Simulation summary

ordered AlP0.5As0.5 (space group R3m, No. 160) | PET-OMAD-S (machine-learned potential) | minimum optical phonon frequency ω_min at the Γ point (imaginary modes negative): 80.12 1/cm
ZrSiC2 (space group P63mc, No. 186) | PET-OMAD-S (machine-learned potential) | minimum optical phonon frequency ω_min at the Γ point (imaginary modes negative): 60.99 1/cm
ZnMnPd6 (space group P4/mmm) | MACE-MPA-0 (machine-learned potential) | minimum optical phonon frequency ω_min at the Γ point (imaginary modes negative): 86.53 1/cm
ZnNaRb2F6 (space group Fm-3m, No. 225) | PET-MAD-S 1.6 (machine-learned potential) | minimum optical phonon frequency ω_min at the Γ point (imaginary modes negative): 90.61 1/cm
PtRu8 (space group I4/mmm) | PET-OMat-S (machine-learned potential) | minimum optical phonon frequency ω_min at the Γ point (imaginary modes negative): 121.8 1/cm
Co2MoY2 (space group Immm, No. 71) | PET-OMat-S (machine-learned potential) | minimum optical phonon frequency ω_min at the Γ point (imaginary modes negative): 120.6 1/cm
Pd5GeP (space group P4/mmm, No. 123) | PET-OMAD-S (machine-learned potential) | minimum optical phonon frequency ω_min at the Γ point (imaginary modes negative): 77.54 1/cm
In5CoHf (space group P4/mmm, No. 123) | DFT-PBEsol | minimum optical phonon frequency ω_min at the Γ point (imaginary modes negative): 76.22 1/cm